Within r2SCAN+rVV10, an R-type WSe₂ homobilayer with AbA BcB stacking (stacking listed bottom to top, anions in uppercase, under an out-of-plane electric field D/ε0, positive pointing up, fixed atomic positions, step = top minus bottom vacuum potential, excluding the drop of the applied field itself) (remark: not checked against measurements) is found to have an electrostatic potential step at D/ε_0 = 2 V/nm of 2166.6 mV.